DFT (PBE) run on GeSi3O8 (P2/m, #10), neutral Vac_{Si} (site 2 of 2), relative to the pure elements, supercell of 48 atoms finished: energy of formation = 13.53 eV
r²SCAN+SOC run on PtTl2 (I4/mcm, #140), neutral Tl_{i}, 24-atom supercell finished: density of states within about 0.4 eV of the Fermi energy = 0.411 states/eV per atom